Calculated properties

V7W2Mo2 in C2/m
functional: DFT-r2SCAN
vanadium 3d density of states at the Fermi energy per eV per vanadium atom: 1.07
tungsten 5d density of states at the Fermi energy per eV per tungsten atom: 0.42
molybdenum 4d density of states at the Fermi energy per eV per molybdenum atom: 0.42

Lu2CoAl3 in P63/mmc
functional: DFT-r2SCAN
lutetium 5d density of states at the Fermi energy per eV per lutetium atom: 0.58
lutetium 4f density of states at the Fermi energy per eV per lutetium atom: 0.002
cobalt 3d density of states at the Fermi energy per eV per cobalt atom: 0.55
aluminum 3p density of states at the Fermi energy per eV per aluminum atom: 0.16

La3Au3Ga in C2/m
functional: DFT-r2SCAN
lanthanum 5d density of states at the Fermi energy per eV per lanthanum atom: 1.17
lanthanum 4f density of states at the Fermi energy per eV per lanthanum atom: 0.13
gold 5d density of states at the Fermi energy per eV per gold atom: 0.085
gallium 4s density of states at the Fermi energy per eV per gallium atom: 0.038
gallium 4p density of states at the Fermi energy per eV per gallium atom: 1.10

RbMgSnTe3 in P21/m
functional: r2SCAN+rVV10
tin 5s density of states at the Fermi energy per eV per tin atom: 0.48
tin 5p density of states at the Fermi energy per eV per tin atom: 0.069
tellurium 5s density of states at the Fermi energy per eV per tellurium atom: 0.006
tellurium 5p density of states at the Fermi energy per eV per tellurium atom: 0.45

Pt3In2Ge in Cmcm
functional: DFT-r2SCAN
platinum 5d density of states at the Fermi energy per eV per platinum atom: 0.19
indium 5s density of states at the Fermi energy per eV per indium atom: 0.068
indium 5p density of states at the Fermi energy per eV per indium atom: 0.31
germanium 4s density of states at the Fermi energy per eV per germanium atom: 0.067
germanium 4p density of states at the Fermi energy per eV per germanium atom: 0.33

YAu6Sn in C2/m
functional: DFT-r2SCAN
yttrium 4d density of states at the Fermi energy per eV per yttrium atom: 0.43
gold 5d density of states at the Fermi energy per eV per gold atom: 0.054
tin 5s density of states at the Fermi energy per eV per tin atom: 0.071
tin 5p density of states at the Fermi energy per eV per tin atom: 0.33

ScNi2Au in P4/mmm
functional: DFT-r2SCAN
scandium 3d density of states at the Fermi energy per eV per scandium atom: 0.064
nickel 3d density of states at the Fermi energy per eV per nickel atom: 0.18
gold 5d density of states at the Fermi energy per eV per gold atom: 0.018

Ca2Rh2O7 in Fd-3m
functional: DFT-r2SCAN
calcium 3d density of states at the Fermi energy per eV per calcium atom: 0.055
rhodium 4d density of states at the Fermi energy per eV per rhodium atom: 0.91
oxygen 2p density of states at the Fermi energy per eV per oxygen atom: 0.44

La4Bi2PN2 in C2/m
functional: r2SCAN+rVV10
lanthanum 5d density of states at the Fermi energy per eV per lanthanum atom: 0.073
lanthanum 4f density of states at the Fermi energy per eV per lanthanum atom: 0.040
bismuth 6s density of states at the Fermi energy per eV per bismuth atom: 0.006
bismuth 6p density of states at the Fermi energy per eV per bismuth atom: 0.69
phosphorus 3p density of states at the Fermi energy per eV per phosphorus atom: 0.24
nitrogen 2p density of states at the Fermi energy per eV per nitrogen atom: 0.10

HfZrIn in I4mm
functional: DFT-r2SCAN
hafnium 5d density of states at the Fermi energy per eV per hafnium atom: 0.51
zirconium 4d density of states at the Fermi energy per eV per zirconium atom: 0.55
indium 5s density of states at the Fermi energy per eV per indium atom: 0.006
indium 5p density of states at the Fermi energy per eV per indium atom: 0.21

Ta2PdTe5 in Cmcm
functional: r2SCAN+rVV10
palladium 4d density of states at the Fermi energy per eV per palladium atom: 0.063
tantalum 5d density of states at the Fermi energy per eV per tantalum atom: 0.28
tellurium 5s density of states at the Fermi energy per eV per tellurium atom: 0.004
tellurium 5p density of states at the Fermi energy per eV per tellurium atom: 0.068

HfPtAl2 in Cmcm
functional: DFT-r2SCAN
hafnium 5d density of states at the Fermi energy per eV per hafnium atom: 0.67
platinum 5d density of states at the Fermi energy per eV per platinum atom: 0.14
aluminum 3p density of states at the Fermi energy per eV per aluminum atom: 0.15

ZrNi9In2 in R-3m
functional: DFT-r2SCAN
zirconium 4d density of states at the Fermi energy per eV per zirconium atom: 0.49
nickel 3d density of states at the Fermi energy per eV per nickel atom: 0.81
indium 5s density of states at the Fermi energy per eV per indium atom: 0.14
indium 5p density of states at the Fermi energy per eV per indium atom: 0.26

La2RhPt7Ge in Amm2
functional: DFT-r2SCAN
lanthanum 5d density of states at the Fermi energy per eV per lanthanum atom: 0.22
lanthanum 4f density of states at the Fermi energy per eV per lanthanum atom: 0.043
rhodium 4d density of states at the Fermi energy per eV per rhodium atom: 0.55
platinum 5d density of states at the Fermi energy per eV per platinum atom: 0.37
germanium 4s density of states at the Fermi energy per eV per germanium atom: 0.035
germanium 4p density of states at the Fermi energy per eV per germanium atom: 0.23

C20H20AsF6O4S12 in P-1
functional: r2SCAN+rVV10
fluorine 2p density of states at the Fermi energy per eV per fluorine atom: 0.00

TaPd4In in C2/m
functional: DFT-r2SCAN
tantalum 5d density of states at the Fermi energy per eV per tantalum atom: 1.37
palladium 4d density of states at the Fermi energy per eV per palladium atom: 0.27
indium 5s density of states at the Fermi energy per eV per indium atom: 0.073
indium 5p density of states at the Fermi energy per eV per indium atom: 0.32